CoS in P4/nmm was studied in r2SCAN+D3(BJ), where its density of states within about 0.4 eV of the Fermi energy equals 0.613 states/eV per atom, its spin polarization ratio near the Fermi energy equals 37.40 %, its maximum zone-centre phonon frequency ω_max of the modelled cell equals 381.5 1/cm and its max. atomic spin moment m_s equals 0.540 μ_B.
Within rev-vdW-DF2, AlSI in C2/m is found to have a lowest optical-branch frequency at the BZ center (negative for an imaginary mode) of 30.74 1/cm, an isotropic average of the lattice thermal conductivity tensor at 300 K of 2.916 W/(m K) and a lattice thermal conductivity (κ_xx + κ_yy + κ_zz)/3 at 300 K with one isotope per element of 2.924 W/(m K).
Within PET-MAD-S 1.6 (machine-learned potential), Ca2HfZrSbP3 in Pm (remark: without LO-TO splitting) is found to have a highest-frequency Γ mode without LO–TO splitting of 312 1/cm.
Within r2SCAN, triclinic ordered Ba0.5Ca0.5Se0.5S0.5 in P1 is found to have a volume per atom of 29.5 Å³ per atom.